Calculated properties

Q: What does r2SCAN meta-GGA give for K4GaAl2Si3O12Br in Cc?
A: The modulus of rigidity (G) is 34 GPa and the Young's modulus (Y) is 89 GPa.

Q: What does TASK give for Sn2Nb2O7 in C2/m?
A: The computed Eg^dir − Eg (TASK) is 0.09 eV.

Task: estimate the HSE06 hybrid DFT result for double perovskite strontium copper tellurate (remark: without scattering by spins).
Answer: κ_lat (a axis, 300 K, HSE06 BTE) 2.27 W m⁻¹ K⁻¹, κL along b at 300 K (BTE, HSE06) 2.27 W m⁻¹ K⁻¹, c-axis κl at T = 300 K obtained by solving the BTE at the HSE06 level 1.73 W m⁻¹ K⁻¹, average isotopically pure lattice thermal conductivity at 300 K (BTE, HSE06) 2.10 W m⁻¹ K⁻¹ and κph at 300 K along the most thermally conductive direction, from the BTE at the HSE06 level 2.27 W m⁻¹ K⁻¹

Q: What does a fit to the RPA's screening (on r²SCAN's bands) give for raspite (lead tungsten oxide) in P21/c?
A: The screening wave vector is 1.32 Å⁻¹.

Task: estimate the strained cells' levels (r²SCAN, without spin-orbit coupling) result for Y3AlO6 in Cmc21.
Answer: electron DP constant 2.0 eV

Q: What does r²SCAN+rVV10 give for Pd2SnSe3 in P-3m1?
A: The formation energy from the elements is -0.39 eV per atom.

Q: What does linear response in r²SCAN give for MgZn2-type BaMg2?
A: The electron-phonon coupling parameter λel-ph is 0.41.

Task: estimate the r2SCAN meta-GGA result for LiTh2S3 in P-3m1.
Answer: average volume per atom 22.4 Å3/atom